DFT results

Task: estimate the rev-vdW-DF2 result for atomic Ti adsorbed on Si-terminated C54-TiSi2(111) precovered with 2.2 Ti(Cp) per nm² (slab cell with a surface area of 1.82 nm²) (remark: this method missed its lab check on clean surfaces; the program warned about an electronic state; the clean surface's cell may differ in width).
Answer: weakening of adsorption relative to the clean surface (positive if weaker) 0.34 eV

Task: estimate the r2SCAN+rVV10//rev-vdW-DF2 result for atomic H adsorbed on Ru(0001) precovered with 0.6 cymene per nm² (1.59 nm² cell, cymene: p-cymene) (remark: the same calculation in rev-vdW-DF2 missed its lab check on clean surfaces; the clean surface's cell may differ in width).
Answer: weakening of adsorption relative to the clean surface (positive if weaker) 0.07 eV

Task: estimate the rev-vdW-DF2 result for N(CH<sub>3</sub>)<sub>3</sub> on Rh(111) with 9.9 preadsorbed AlCl per nm² (slab cell with a surface area of 1.01 nm²) (remark: this method missed its lab check on clean surfaces; it binds differently on the clean surface).
Answer: weakening of adsorption relative to the clean surface (positive if weaker) 0.95 eV

Q: What does RPBE//rev-vdW-DF2 give for Mo(CH2CHCH2)Cp(CO)2 adsorbed on Mo(110) precovered with 4.6 NH per nm² (slab cell with a surface area of 1.75 nm²) (remark: the same calculation in rev-vdW-DF2 missed its lab check on clean surfaces; it may split as it lands)?
A: The weakening of adsorption relative to the clean surface (positive if weaker) is 0.58 eV.

Q: What does r2SCAN+rVV10//rev-vdW-DF2 give for Cu(acac)2 adsorbed on Al-terminated θ-CuAl2(001) precovered with 21.9 Cu per nm² (1.83 nm² cell, acac: acetylacetonate) (remark: the same calculation in rev-vdW-DF2 missed its lab check on clean surfaces; the surface itself rearranges; the layer rearranges into a lower form than its reference; an adsorbed state may be short-lived; it may split as it lands; a bond is so stretched that an adsorbate may be little more than its pieces; the layer is metastable)?
A: The weakening of adsorption relative to the clean surface (positive if weaker) is 0.22 eV.

Q: What does RPBE//rev-vdW-DF2 give for Al(C2H5)3 adsorbed on Al-terminated RuAl(100) precovered with 2.5 acac per nm² (1.61 nm² cell, acac: acetylacetonate) (remark: the same calculation in rev-vdW-DF2 missed its lab check on clean surfaces; the clean surface's cell may differ in width)?
A: The weakening of adsorption relative to the clean surface (positive if weaker) is 1.79 eV.

Q: What does rev-vdW-DF2 give for SiH<sub>2</sub>Cl adsorbed on the O-precovered (12.1 nm⁻²), Si-terminated (112) surface of tetragonal MoSi<sub>2</sub> (slab cell with a surface area of 1.24 nm²) (remark: this method missed its lab check on clean surfaces; the surface itself rearranges; an adsorbed state may be short-lived; the layer has a lower arrangement that the search missed; may include a further rebuilding of the surface)?
A: The weakening of adsorption relative to the clean surface (positive if weaker) is 0.55 eV.

Q: What does r2SCAN+rVV10//rev-vdW-DF2 give for NiCp adsorbed on Al/Ni-terminated NiAl(110) precovered with 3.7 I per nm² (slab cell with a surface area of 1.64 nm²) (remark: the same calculation in rev-vdW-DF2 missed its lab check on clean surfaces; the clean surface's cell may differ in width)?
A: The weakening of adsorption relative to the clean surface (positive if weaker) is -0.11 eV.

Q: What does RPBE//rev-vdW-DF2 give for H(ads) on Ir(111) with 1.2 C5H4Et(ads) per nm² already present (slab cell with a surface area of 1.61 nm²) (remark: the same calculation in rev-vdW-DF2 missed its lab check on clean surfaces; the clean surface's cell may differ in width)?
A: The weakening of adsorption relative to the clean surface (positive if weaker) is 0.16 eV.

Q: What does r2SCAN+rVV10//rev-vdW-DF2 give for SiH<sub>4</sub> coadsorbed with a pre-existing acetylacetonate adlayer (1.9 acac per nm²) on a Ni/Si-terminated NiSi(111) slab (1.54 nm² cell, acac: acetylacetonate) (remark: the same calculation in rev-vdW-DF2 missed its lab check on clean surfaces; the clean surface's cell may differ in width)?
A: The weakening of adsorption relative to the clean surface (positive if weaker) is -0.05 eV.